Simulation summary

Q: What does PBE+D3(BJ) give for HfZrSnS$_{6}$ (hafnium zirconium tin sulfide) (P3m1) (+0.75% biaxial strain in the (0001) plane)?
A: The strain perpendicular to the (0001) plane is -0.381 %.

Q: What does PBE+D3(BJ) give for HfZrSnSe6 (P3m1) (+1% biaxial strain in the (0001) plane)?
A: The strain perpendicular to the (0001) plane is -0.522 %.

Task: estimate the PBE+D3(BJ) result for VSSe (P-6m2) (-1% biaxial strain in the (0001) plane).
Answer: strain perpendicular to the (0001) plane 0.505 %

Task: estimate the DFT-PBEsol result for Mg$_{2}$ZnO$_{3}$ (magnesium zinc oxide) (P$\bar{3}$m1) (-1% biaxial strain in the (0001) plane).
Answer: strain perpendicular to the (0001) plane 0.873 %

Q: What does rev-vdW-DF2 give for ZrWSn2S4 (P-6m2) (+0.75% biaxial strain in the (0001) plane)?
A: The strain perpendicular to the (0001) plane is -0.344 %.

Task: estimate the DFT-PBEsol result for anti-CdI2-type Ti$_{2}$O (+1% biaxial strain in the (0001) plane).
Answer: strain perpendicular to the (0001) plane -0.707 %

Task: estimate the rev-vdW-DF2 result for ordered W$_{0.75}$Mo$_{0.25}$Te$_{2}$ (P$\bar{6}$m2) (-3% biaxial strain in the (0001) plane).
Answer: strain perpendicular to the (0001) plane 1.551 %

Task: estimate the DFT-PBEsol result for Al4HfZrC5 (R3m) (-2.4% biaxial strain in the (0001) plane).
Answer: strain perpendicular to the (0001) plane 1.094 %

Task: estimate the DFT-PBEsol result for SrTiNi$_{2}$Bi$_{2}$ intermetallic (R3m) (-0.8% biaxial strain in the (0001) plane).
Answer: strain perpendicular to the (0001) plane 0.938 %

Task: estimate the DFT-PBE result for Ag$_{3}$Cu$_{2}$In intermetallic (P$\bar{6}$m2) (+3% biaxial strain in the (0001) plane).
Answer: strain perpendicular to the (0001) plane -2.434 %

Q: What does DFT-PBEsol give for wurtzite BeTe (P6$_{3}$mc) (-2.25% biaxial strain in the (0001) plane)?
A: The strain perpendicular to the (0001) plane is 0.782 %.

Q: What does DFT-PBEsol give for ordered In<sub>0.25</sub>Ga<sub>0.25</sub>Al<sub>0.5</sub>P (R3m, no. 160) (-3% biaxial strain in the (0001) plane)?
A: The strain perpendicular to the (0001) plane is 1.728 %.

Q: What does DFT-r2SCAN give for Ta$_{5}$W$_{2}$C$_{7}$ (tantalum tungsten carbide) (R$\bar{3}$m) (+1.5% biaxial strain in the (0001) plane)?
A: The strain perpendicular to the (0001) plane is -1.166 %.

Task: estimate the PBE+D3(BJ) result for ScVSe2Te2 (P-6m2) (-1% (0001) biaxial strain).
Answer: strain perpendicular to the (0001) plane 0.362 %

Q: What does DFT-r2SCAN give for TiNbAlC (titanium niobium aluminum carbide) (P$\bar{6}$m2) (-0.8% biaxial strain in the (0001) plane)?
A: The strain perpendicular to the (0001) plane is 0.510 %.

Task: estimate the DFT-PBEsol result for Hf$_{5}$CuSn$_{3}$ intermetallic (P6$_{3}$/mcm) (+2% biaxial strain in the (0001) plane).
Answer: strain perpendicular to the (0001) plane -1.015 %

Task: estimate the DFT-PBEsol result for Cd5ZnS6 (R3) (-1% biaxial strain in the (0001) plane).
Answer: strain perpendicular to the (0001) plane 0.895 %

Task: estimate the r2SCAN+D3(BJ) result for W2SSeTe2 (P3m1) (+3% biaxial strain in the (0001) plane).
Answer: strain perpendicular to the (0001) plane -1.239 %

Q: What does rev-vdW-DF2 give for 1T-PtS2 (P-3m1) (-2.4% biaxial strain in the (0001) plane)?
A: The strain perpendicular to the (0001) plane is 5.801 %.

Task: estimate the DFT-PBEsol result for TaW2MoN4 (P3m1) (+1.2% biaxial strain in the (0001) plane).
Answer: strain perpendicular to the (0001) plane -1.067 %

Q: What does PBE+D3(BJ) give for Nb$_{2}$SSe$_{2}$Te (P3m1) (+0.5% biaxial strain in the (0001) plane)?
A: The strain perpendicular to the (0001) plane is -0.221 %.

Q: What does DFT-r2SCAN give for CaZn$_{2}$ intermetallic (P6/mmm) (-2% biaxial strain in the (0001) plane)?
A: The strain perpendicular to the (0001) plane is 3.436 %.

Task: estimate the DFT-PBEsol result for TiAl$_{3}$O$_{6}$ (titanium aluminum oxide) (R3) (+2.25% biaxial strain in the (0001) plane).
Answer: strain perpendicular to the (0001) plane -1.542 %

Q: What does DFT-PBEsol give for ordered Ge$_{0.75}$Si$_{0.25}$ (R$\bar{3}$m) (+2% biaxial strain in the (0001) plane)?
A: The strain perpendicular to the (0001) plane is -0.777 %.